DFT results

* monoclinic Sn₂Y₆SbSe₃ in C2/m: r2SCAN+rVV10 Sb 5s PDOS per atom integrated over occupied states 1.5, centroid of the occupied Sb 5s PDOS (EF = 0) -9.79 eV, Sb 5p PDOS per atom integrated over occupied states 3.9, centroid of the occupied Sb 5p PDOS (EF = 0) -2.80 eV, Se 4p PDOS per atom integrated over occupied states 4.7, centroid of the occupied Se 4p PDOS (EF = 0) -4.68 eV
* hexagonal Bi₄Rh₆Ba in P6̄m2: DFT-r2SCAN lightness in the CIE L*a*b* color space 78, colour parameter a* 0.00, CIELAB b* (+ yellow, − blue) 5, chroma in the CIE L*a*b* colour space 5
* rhombohedral Pu₃CaRb₄O₈ in R3̄m: DFT-r2SCAN μ_Pu 4.14 μB
* monoclinic C₆H₁₁N₉O₁₀ in P2₁: r2SCAN + spin-orbit coupling energy separation of the spin-split valence bands 0.00 meV, conduction-band spin splitting Δc 0.00 meV